First-principles data

formula & system & theory & result \\
\hline
BHOC(CF$_{3}$)(CHC(CF$_{3}$)(O))/Rh(111) & - & rev-vdW-DF2 & maximum O-C bond length within the adsorbate 1.41 Å; maximum C-C bond length within the adsorbate 1.53 Å; maximum C-F bond length within the adsorbate 1.36 Å \\
Al(CH3CH(CH2)CH3)(hfac) adsorbed on Al-terminated θ-CuAl2(001) & hfac: hexafluoroacetylacetonate & rev-vdW-DF2 & maximum O-C bond length within the adsorbate 1.47 Å; maximum C-F bond length within the adsorbate 1.36 Å \\
BH$_{2}$OC(CH$_{3}$)(CHC(CH$_{3}$)(O))/Mo(321) & - & rev-vdW-DF2 & maximum O-C bond length within the adsorbate 1.45 Å; maximum C-C bond length within the adsorbate 1.52 Å \\